Computed values

trigonal NbSnS₂Se₂ (space group No. 156), +1.6% biaxial strain parallel to (0001) / rev-vdW-DF2 / lattice constant a: 3.655 Å / lattice constant c: 12.06 Å / density: 5.162 g/cm³ / mean distance to the nearest neighbour: 2.597 Å / shortest distance from S to its first shell of neighbours: 2.527 Å / longest distance from S to its first shell of neighbours: 2.594 Å
trigonal Y₂GaScAs₄ (space group No. 156), at p = 3 GPa / DFT (PBE) / lattice constant a: 4.665 Å / lattice constant c: 11.46 Å / density: 4.553 g/cm³ / mean distance to the nearest neighbour: 2.676 Å / mean distance from the As site to its first shell of neighbours: 2.728 Å